interstitial H near the interface of SiO2 on relaxed Si0.75Ge0.25(001), Si₀.₇₅Ge₀.₂₅ side of interface 1, 0.2 Å in, coordinated by 2 Si when charged +1 and by 1 Si when charged -1 | hybrid DFT (HSE06) (remark: one site in one model; a metastable level; its depth differs with its charge; this method missed its lab check) | transition level above valence band of Si0.75Ge0.25 (0/-1): 0.46 eV | transition level below conduction band of Si0.75Ge0.25 (0/-1): 0.55 eV | transition level above valence band of amorphous SiO2 (0/-1): 4.61 eV | transition level below conduction band of amorphous SiO2 (0/-1): 2.86 eV